a-Al₂O₃ slab with 7.2 surface OH per nm², full inhibitor layer of HCOOH (bound by HCOOH + OH* → CHO2* + H2O), grafting density 4.5 molecules/nm², 1.11 nm² simulation cell
functional: r2SCAN+rVV10
remark: one patch of a glass that a learned potential made; sensitive to the site; the slab has a lower form
diameter of the widest opening once the most weakly held molecule is removed: 4.7 Å
fraction of the surface covered by the molecules' van der Waals spheres: 0.60
diameter of the widest opening: 4.2 Å
mean height of the molecules' top atoms above the surface: 1.5 Å

a-HfO₂ slab with 6.7 surface OH per nm², full inhibitor layer of 1,2-ethanedithiol (bound by ethanedithiol + OH* → C2H5S2* + H2O), grafting density 3.3 molecules/nm², 1.19 nm² simulation cell
functional: r2SCAN+rVV10
remark: one patch of a glass that a learned potential made; the full layer is unfavourable at 200 °C and 100 Pa
diameter of the widest opening once the most weakly held molecule is removed: 4.2 Å

amorphous SiO2 with 4.1 OH per nm², full inhibitor layer of benzotriazole (bound by benzotriazole + OH* → C6H4N3* + H2O), 1.45 nm² cell, 2.1 molecules per nm²
functional: r2SCAN+rVV10
remark: one patch of a glass that a learned potential made; the full layer is unfavourable at 200 °C and 100 Pa; the slab has a lower form
diameter of the widest opening once the most weakly held molecule is removed: 5.4 Å
fraction of the surface covered by the molecules' van der Waals spheres: 0.64
diameter of the widest opening: 4.7 Å
mean height of the molecules' top atoms above the surface: 3.6 Å

bare molybdenum(110), full inhibitor layer of tris(dimethylamino)(methyl)silane (bound by SiMe(NMe2)3 → SiC5H15N2* + C2H6N*), grafting density 1.3 molecules/nm², 1.54 nm² simulation cell
functional: r2SCAN+rVV10
diameter of the widest opening once the most weakly held molecule is removed: 7.1 Å
fraction of the surface covered by the molecules' van der Waals spheres: 0.91
diameter of the widest opening: 1.2 Å
mean height of the molecules' top atoms above the surface: 4.7 Å

bare copper(111), full inhibitor layer of benzotriazole (bound by benzotriazole → C6H4N3* + ½ H2), grafting density 4.7 molecules/nm², 1.48 nm² simulation cell
functional: r2SCAN+rVV10
diameter of the widest opening once the most weakly held molecule is removed: 2.1 Å
fraction of the surface covered by the molecules' van der Waals spheres: 0.97
diameter of the widest opening: 0.7 Å
mean height of the molecules' top atoms above the surface: 6.9 Å

bare (100) face of TiN, full inhibitor layer of 1-hexyne (bound by BuCCH → C6H9* + ½ H2), grafting density 5.6 molecules/nm², 1.78 nm² simulation cell
functional: r2SCAN+rVV10
remark: its electronic state is in doubt; the full layer is unfavourable at 200 °C and 100 Pa
diameter of the widest opening once the most weakly held molecule is removed: 0.3 Å
fraction of the surface covered by the molecules' van der Waals spheres: 1
diameter of the widest opening: 0.0 Å
mean height of the molecules' top atoms above the surface: 8.6 Å

bare ruthenium(0001), full inhibitor layer of C6H6 (bound by C6H6 → C6H6*), grafting density 2.5 molecules/nm², 1.57 nm² simulation cell
functional: r2SCAN+rVV10
diameter of the widest opening once the most weakly held molecule is removed: 4.4 Å
fraction of the surface covered by the molecules' van der Waals spheres: 0.86
diameter of the widest opening: 1.4 Å
mean height of the molecules' top atoms above the surface: 2.7 Å

bare tungsten(110), full inhibitor layer of ethanethiol (bound by EtSH → C2H5S* + ½ H2), grafting density 6.1 molecules/nm², 1.48 nm² simulation cell
functional: r2SCAN+rVV10
remark: the full layer's count is a toss-up
diameter of the widest opening once the most weakly held molecule is removed: 3.2 Å
fraction of the surface covered by the molecules' van der Waals spheres: 0.99
diameter of the widest opening: 0.3 Å
mean height of the molecules' top atoms above the surface: 5.5 Å

amorphous Si₃N₄ film surface with NH₂ and NH site densities of 4.3 and 4.3 nm⁻², respectively, full inhibitor layer of benzoic acid (bound by PhCOOH + NH2* → C7H5O2* + NH3), grafting density 4.3 molecules/nm², 1.16 nm² simulation cell
functional: r2SCAN+rVV10
remark: one patch of a glass that a learned potential made; the slab has a lower form
diameter of the widest opening once the most weakly held molecule is removed: 2.5 Å
fraction of the surface covered by the molecules' van der Waals spheres: 0.97
diameter of the widest opening: 0.7 Å
mean height of the molecules' top atoms above the surface: 5.5 Å

wz-CoO(0001) with 5.7 bridging OH nm⁻², as a model of the native oxide on cobalt, full inhibitor layer of 3-hexyne (bound by hexyne + H* → C6H11*), grafting density 2.8 molecules/nm², 1.40 nm² simulation cell
functional: r2SCAN+rVV10
remark: this layer may not form
diameter of the widest opening once the most weakly held molecule is removed: 4.4 Å
fraction of the surface covered by the molecules' van der Waals spheres: 0.89
diameter of the widest opening: 1.8 Å
mean height of the molecules' top atoms above the surface: 4.0 Å